First-principles data

According to r²SCAN, Ag8Te2S [C2/m] has an interband ε2 averaged over 800–2500 nm of 14.

At the r²SCAN level, intermetallic Ti4AgAu [P4/mmm] shows an interband ε2 averaged over 800–2500 nm of 36.

According to r²SCAN, intermetallic BaIn2Al2 [I4/mmm] has an interband ε2 averaged over 800–2500 nm of 26.

According to r²SCAN, the manganese rhodium antimonide Mn3Rh4Sb [I4/mmm] has an interband ε2 averaged over 800–2500 nm of 32.